DFT results

Task: estimate the PBEsol ΔSCF on r2SCAN+rVV10 geometries result for a C atom (in C2H4O; bonded to H, O and C, and to O of the surface) of reacted MeCHO (inserted into a surface Si-O bond) on surface of dried amorphous SiO2, with exposed Si atoms under strain and 1.4 free OH per square nanometre (surface coverage 0.69 nm⁻²) (remark: not checked against measurements; one small patch, and a learned potential made the glass; the surface is metastable, as it has a lower form; other products may be lower).
Answer: core-level C 1s binding-energy shift (relative to C bonded to H, O and C in gaseous MeCHO) -0.17 eV